We ran r2SCAN on r2SCAN+rVV10 geometries on a surface Ta atom (bonded to 3 N, and to O of the adsorbate; level with the adsorbate-free surface's top heavy atom; one of 2 alike) beside reacted HCOOH (split into CH2O (on Ta) and O (on Ta)) on bare θ-TaN(0001), ending in Ta (adsorbed at an areal density of 1.12/nm²) (remark: the surface is metastable, as it has a lower form; other products may be lower) and found that its Bader effective charge of tantalum in the ground state is 1.15 e and its atoms-in-molecules (AIM) charge on Ta with the core vacancy present and its charge counted is 0.55 e.
We ran r2SCAN on r2SCAN+rVV10 geometries on a surface Ta atom (bonded to 10 Ta, and to 2 Cl of the adsorbate; 0.1 Å above the adsorbate-free surface's top heavy atom; one of 2 alike) beside reacted MoCl5 (split into Mo (on Ta) and 5 × Cl (on Ta)) on bare Ta(110) (coverage 0.81 per nm²) (remark: other products may be lower) and found that its Bader effective charge of tantalum in the ground state is 0.20 e and its atoms-in-molecules (AIM) charge on Ta with the core vacancy present and its charge counted is -0.47 e.